DFT results

LiGd4Pd2Sb (space group I4/mcm)
functional: DFT (r2SCAN)
net magnetization: 0.0 μB per atom

CoNi2Ti (space group Amm2, orthorhombic)
functional: DFT (PBEsol)
net magnetization: 0.2 μB per atom

ordered Sn0.75Ge0.25Te (space group R3m, rhombohedral)
functional: r2SCAN+rVV10
net magnetization: 0.0 μB per atom

Nd2O12W3 (space group C2/c, monoclinic)
functional: DFT (r2SCAN)
remark: 4f moments left out
net magnetization: 0.0 μB per atom

F48Hf7Sn8Zr (space group Fm-3m, cubic)
functional: r2SCAN0
net magnetization: 0.0 μB per atom

AsCuGeTe (space group R3m, rhombohedral)
functional: hybrid DFT (HSE06)
net magnetization: 0.0 μB per atom

C3Hf8N5 (space group I4/mmm, tetragonal)
functional: DFT (r2SCAN)
net magnetization: 0.0 μB per atom

GeMn8 (space group Fmmm, orthorhombic)
functional: DFT (r2SCAN)
remark: the magnetic order is undecided
net magnetization: 0.0 μB per atom

SbAsO4 (space group P21/m)
functional: r2SCAN+rVV10
net magnetization: 0.0 μB per atom

Ag2GeS3TeZn (space group P1, triclinic)
functional: r2SCAN+rVV10
net magnetization: 0.0 μB per atom

InLa2Si2 (space group Pbam, orthorhombic)
functional: DFT (r2SCAN)
net magnetization: 0.0 μB per atom

SSbSc3 (space group C2/c, monoclinic)
functional: r2SCAN+rVV10
net magnetization: 0.0 μB per atom